Simulation summary

MgTl₂HfTe₄ (P4₂/mcm, No. 132) by SCAN (remark: doubtful: it includes the strain energy of another functional's geometry) -> ΔE relative to the I4̄2m configuration 99.62 meV atom⁻¹
ordered InAs₀.₂₅Sb₀.₇₅ (Amm2, No. 38) by GGA-PBEsol -> ΔE relative to the I4̄2m configuration 7.685 meV atom⁻¹